Calculated properties

We ran r2SCAN meta-GGA on molybdenum at the coincidence interface joining Ir(111) to bcc Ta(110) (most stable site, one solute atom per 0.77 nm², matched at 6:5 surface cells, rotated by 19.5°, Ta strained by 0.8% and -1.3%) (remark: an idealized interface, with no sites tried inside the Ta) and found that its distance from the Mo solute to the nearest Ir atom is 2.67 Å, its net atomic charge of the Mo solute (Bader) is 1.21 e and its Voronoi volume VV of solute Mo is 14.1 Å³.